Simulation summary

DFT-r2SCAN predicts that the (001) surface of Ta8Pt [Fmmm] (6.8 Å film) has an electron work function of 4.8 eV.
DFT (LDA) predicts that a (100)-oriented surface of AsSc5Te5 [#12] (18.1 Å film) has an electronic density of states near the Fermi level (within about 0.2 eV) of 0.545 states/eV per atom.
r2SCAN+D3(BJ)-ATM gives Hg2Te3Zn [#156] a ΔEf of -0.3 eV atom⁻¹.
DFT-PBEsol predicts that W_Co in Co3Si [#194] (1 in 18) has an electronic density of states near the Fermi level (within about 0.4 eV) of 1.208 states/eV per atom.
N12 predicts that K2MnI6 [Fm-3m] has a net spin moment of 0.3 μ_B/atom.
PBEsol+DMFT gives a (110)-oriented surface of CrIrMnSi [#216] (6.2 Å film) a largest long-lived d-shell local moment in the paramagnetic state of 3.585 Bohr magnetons and a maximum instantaneous local moment of a d shell of 3.812 Bohr magnetons.
DFT-HSE06 predicts that a (100)-oriented surface of AuCuInPt [#119] (4.0 Å film) has a computed energy gap of 0.0 eV.
DFT-HSE06 gives V_C^0 (next to 1 Hf and 5 Nb) in C4HfNb5 [#2] (30-atom cell) an electronic density of states near the Fermi level (within about 0.4 eV) of 0.385 states/eV per atom.
DFT-PBEsol predicts that a (11-20)-oriented surface of Bi2Hf3P2Ti [#156] (9.4 Å film) has an electron work function of 4.1 eV.
DFT-r2SCAN gives Sn_Ir in IrSiTi [#62] (1 in 8) an electronic density of states near the Fermi level (within about 0.4 eV) of 0.558 states/eV per atom.
PET-OMat-S (machine-learned potential) gives Ge4Pd4SSe3 [#1] an aggregate shear-wave velocity VS of 2.425 km/s and an elastic-constant Debye temperature TD of 303.7 K.
DFT-PBEsol gives AsS2SeTl3 [#8] a hole effective mass (harmonic mean over directions) of 0.614 m_0, a GH of 9.58 GPa, a Young's modulus (Voigt–Reuss–Hill average) of 25.43 GPa, a highest Gamma-point phonon wavenumber of the calculated cell of 345.2 cm^-1, a Hill-averaged Poisson ratio of 0.328 and a polycrystalline longitudinal sound velocity of 2.240 km/s.
DFT-PBEsol gives Rh_Pt^0 in BPt2Rh4Sc2 [#139] (36-atom cell, from the pure elements) a formation energy of 0.5 eV.
DFT-HSE06 predicts that Se substituting for As (site 3 of 7) in In6GaAs7 [Cm] (1 in 21) (remark: doubtful) has a substitutional energy of 0.2 eV.
PET-OMat-S (machine-learned potential) gives a (100)-oriented surface of Br3PbTl [#63] (8.7 Å film) a surface energy per unit area of 0.1 J/m².
DFT-PBEsol predicts that Pb8Se3Te5 [#10] has a V/N of 32 A^3/atom.
HISS predicts that a (0001)-oriented surface of AsTe2 [#164] (10.9 Å film) has an electronic density of states near the Fermi level (within about 0.2 eV) of 0.821 states/eV per atom.
DFT-PBEsol gives Cu10HfY [#47] an electronic density of states near the Fermi level (within about 0.4 eV) of 0.602 states/eV per atom.
DFT-PBEsol predicts that Ni_Ga in hexagonal GaInO3 [#194] (1 in 8) has a total spin magnetic moment of the cell of 1 Bohr magnetons and a maximum local spin moment of 0.717 Bohr magnetons.
DFT-HSE06 gives GeSi5 [#13] a V/N of 21 A^3/atom.
DFT-HSE06 predicts that the (10-10) surface of BaMgAu2Zn2 [P-3m1] (15.6 Å film) (remark: doubtful: it includes the strain energy of another functional's geometry) has a surface energy per unit area of 0.9 J/m².
OFR2 gives a neutral He interstitial in LiBa3Nb2O9 [P-3m1] (30-atom cell, from the pure elements) (remark: doubtful: it includes the strain energy of another functional's geometry) a formation energy of 0.0 eV.
r2SCAN+SOC gives a neutral Ti vacancy in TiAgCu4 [F-43m] (24-atom cell, from the pure elements) a formation energy of 2.0 eV.
rSCAN gives Hg_Al in AlAs3In2 [#8] (1 in 5) (remark: doubtful: it includes the strain energy of another functional's geometry) a substitutional energy of 2.1 eV.